According to r²SCAN shifted to the HSE06 gap, La3Hf2O4N3 [Imm2] has a RI at 589 nm (along a) of 2.57, an index of refraction along b at a wavelength of 589 nm of 2.53 and a c-axis refractive index at 589 nm of 2.39.

At the r²SCAN+rVV10 shifted to the HSE06 gap level, C19H16N2 [P-1] shows a principal refractive index at 589 nm (37° from a) of 1.63, a refractive index at 589 nm for light polarized at 36° to b of 2.08 and a refractive index at 589 nm for light polarized at 54° to b of 2.16.

At the r²SCAN+rVV10 shifted to the HSE06 gap level, GeS4Sr2 [Ama2] shows a RI at 589 nm (along a) of 2.26, an index of refraction along b at a wavelength of 589 nm of 2.23 and a c-axis refractive index at 589 nm of 2.29.

According to r²SCAN+rVV10 shifted to the HSE06 gap, Br5KSn2 [I4/mcm] has an ordinary index n_o at 589 nm (E ⊥ c) of 2.42 and a c-axis refractive index at 589 nm of 2.30.